[PBE+U] magnesium europium neodymium phosphide (MgEuNdP3) (space group Pnma, No. 62): E_f = -1.05 eV per atom
[r²SCAN] NaAlSSe (space group R3m), on the lattice of AgAlSSe: calculated energy gap = 1.57 eV
[r²SCAN] Sm (space group P6_3/mmc, No. 194): average DOS within approximately ±0.2 eV of the Fermi level = 3.570 states/eV per atom, mean Fermi speed = 1.054 10⁵ m/s, spin polarisation near the Fermi level = 64.55 %, largest local spin magnetic moment μ_spin = 5.621 Bohr magnetons; vs measured: Sm (phase not stated): ordered moment 0.15 μB (for Sm, cubic sites, total moment (4f plus conduction), form factor extrapolated to zero angle, neutron diffraction)
[GFN1-xTB (tight binding)] gallium aluminum nitride (Ga3AlN4) (space group Cm, No. 8), -2.4% [001] uniaxial strain: strain energy = 3.360 meV atom⁻¹, uniaxial stress (+ tensile, − compressive) = -3.485 GPa